DFT results

Q: What does PBE0-D3(BJ)//ωB97X-D3(BJ) give for the gas-phase ligand exchange Si(CH3)3(N(CH3)2) + Si2H6 → SiH(CH3)3 + CH3N(CH3)SiH2SiH3 (remark: not checked against measurements)?
A: The activation enthalpy at 298 K (from separated reactants, singlet path) is 108.1 kJ/mol.